First-principles data

With PBEsol, we obtain for O-site Br (4-fold site) in orthorhombic Cd2SnO4 (space group Pbam) (1 out of 16) a substitution energy of 2.9 eV. With rVV10, we obtain for Se substituting for S (next to 2 Mo and 1 Zr) in Zr2WMoS8 (space group Pmm2) (1 in 16) a substitution energy of 0.4 eV. Calculations on Ni-site Cu in tetragonal Ru3IrNiAl5 (space group P4mm) (1 out of 4) with PBEsol yield a substitution energy of 0.6 eV. With rev-vdW-DF2, we obtain for Re substituting for V in A15 V3Ge (space group Pm-3n) (1 in 24) (remark: doubtful: it includes the strain energy of another functional's geometry) a substitution energy of -0.2 eV. Calculations on Sb-site Sn (site 3 of 4) in orthorhombic In5Al2Sb7 (space group Imm2) (1 out of 14) with r2SCAN yield a substitution energy of 1.0 eV. Calculations on In-site Er (11-fold site) in trigonal Ni2In3 (space group P-3m1) (1 out of 18) with MACE-MPA-0 (machine-learned potential) yield a substitution energy of -0.5 eV. Calculations on Cu-site Pt (next to 4 Al, 1 Cu and 3 Ni) in rhombohedral Ni3Cu3Al2 (space group R3m) (1 out of 12) with PBEsol yield a substitution energy of -0.8 eV. Calculations on Cd-site In in tetragonal BeCdGe2As4 (space group I-4) (1 out of 5) with PBEsol+D3(BJ) (remark: doubtful: it includes the strain energy of another functional's geometry) yield a substitution energy of 0.2 eV.